Computed values

formula  theory  minimum interfacial distance [Å]  interfacial dipole shift [eV]
Mo(110)/Bi2Sn2O7(110) stack  r2SCAN+rVV10  2.04  0.68
hexagonal La(0001)/Li3N(10-10) stack  r2SCAN+rVV10  2.49  2.19